- (001)-oriented B1 NbC surface, 11.2 Å thick: DFT (PBEsol) (remark: doubtful: it includes the strain energy of another functional's geometry) surface energy 1.7 J/m² [experiment: NbC (Fm-3m): mean surface energy 2.35 J/m²]
- TiGeSi2N4O2 (P1, no. 1): hybrid DFT (HSE06) computed band gap 4.2 eV
- (100)-oriented HfZr5Au2Ag surface (Fmm2, no. 42), 4.6 Å thick: DFT (r2SCAN) density of states within about 0.2 eV of the Fermi level 1.360 states/eV per atom
- CrAsSe4 (P2/m, no. 10): rev-vdW-DF2 volume 21 Å³ per atom
- AuBe5-type ZrCu5: DFT (PBEsol) density of states within about 0.4 eV of the Fermi level 0.459 states/eV per atom
- (001)-oriented cubic Na3SbS4 surface, 10.7 Å thick: DFT (r2SCAN) electron affinity 4.0 eV
- wurtzite MgTe (P63mc): PW91 (remark: doubtful: it includes the strain energy of another functional's geometry) energy of formation -0.9 eV per atom [experiment: formation enthalpy -209.3 kJ/mol (wurtzite, 298 K)]
- CdI2-type HfS2, nanosheet, 3-layer-thick film: MS2 computed band gap 1.3 eV [experiment: bulk HfS2 (P-3m1): band gap 1.96 eV]